First-principles data

## hexagonal hafnium [P63/mmc, no. 194], Be solute atom at an Hf lattice site near the I2 SF on (0001)
r2SCAN results
dNN(Be), site closest to fault plane: 3.079 Å
shortest interatomic distance to Be at a site far from the fault: 3.048 Å
ΔV_rel at a site remote from the fault plane: -11.6 Å3

## hexagonal zirconium [P63/mmc, no. 194], Be solute atom at an Zr lattice site near the I2 SF on (0001)
r2SCAN results
dNN(Be), site closest to fault plane: 3.076 Å
shortest interatomic distance to Be at a site far from the fault: 3.066 Å
ΔV_rel at a site remote from the fault plane: -14.2 Å3

## cubic gallium arsenide [F-43m, no. 216], Be substituting for Ga at the Ga core of a 30° Shockley partial, Burgers vector 1/6⟨112⟩, line along ⟨110⟩, glide plane (111), core structure: glide set, with its core atoms paired along the line, one defect per 16.0 Å of line
r2SCAN results
dNN(Be) at the dislocation core, q = +1: 2.19 Å
Löwdin Q(Be), core site, charge state +1: 1.34 e
separation between the most favourable binding site and the centre of the dislocation core in charge state +1: 0.8 Å
excess Voronoi cell volume in the defect-free core at its preferred segregation site (charge state +1): -0.4 %